DFT results

formula	case	functional	average anion displacement during polarization switching, measured against the cations [angstrom]	Z* of an anion averaged over its travel [e]
polar orthorhombic (Pca21) ZrO2 with Ca on 6.25% of the cation sites and Nb on 12.5% of the cation sites	stress-free, one quasi-random Zr26Nb4Ca2O64 cell, uniform polarization reversal with oxygen crossing the cation planes, through Pbcm	r2SCAN+rVV10	0.718	-2.02
polar orthorhombic (Pca21) HfO2 with Al on 6.25% of the cation sites and Nb on 6.25% of the cation sites	(001) film at -2% biaxial strain, one quasi-random Hf28Al2Nb2O64 cell, uniform polarization reversal with the polar and spacer layers swapping roles	r2SCAN+rVV10	0.559	-2.04
Ca and Ge co-doped wurtzite GaN (12.5% and 12.5% of cation sites, respectively)	fully relaxed, one Ga$_{36}$Ca$_{6}$Ge$_{6}$N$_{48}$ SQS, uniform switching through the layered hexagonal (P6_3/mmc) structure	r2SCAN+rVV10	1.270	-3.00
polar Pca2₁ phase of ZrO$_{2}$ with 6.25 cat.% In and compensating vacancies on 1.56% of O sites	(001)-oriented film at +2% epitaxial strain, biaxial, one Zr$_{30}$In$_{2}$O$_{63}$ special quasirandom structure, uniform switching through the Pbcm phase, oxygen ions passing through the cation planes	r2SCAN+rVV10	0.748	-2.08